First-principles data

Formula; Symmetry; System; Functional; Result
Sr2CaAl3; P4/mmm; -; OFR2; electronic density of states near the Fermi level (within about 0.2 eV) 0.580 states/eV per atom
rhombohedral WAu4; R-3m; -; HSE06; "electronic density of states near the Fermi level (within about 0.2 eV) 0.433 states/eV per atom; elastic tensor component C11 212.4 GPa; elastic tensor component C12 235.4 GPa; elastic tensor component C13 121.5 GPa; elastic tensor component C33 247.7 GPa; elastic tensor component C44 29.12 GPa"
cubic WMnFeAl; F-43m; +2% (001) biaxial strain; PBEsol; "electronic density of states near the Fermi level (within about 0.2 eV) 0.269 states/eV per atom; mean Fermi velocity ⟨vF⟩ 2.126 10⁵ m/s; strain energy Es 14.96 meV/atom; average in-plane normal stress (+ tensile, − compressive) 9.568 GPa"
tetragonal Au2CuAl; P4/mmm; -; WC; "electronic density of states near the Fermi level (within about 0.2 eV) 0.263 states/eV per atom; mean Fermi velocity ⟨vF⟩ 11.16 10⁵ m/s"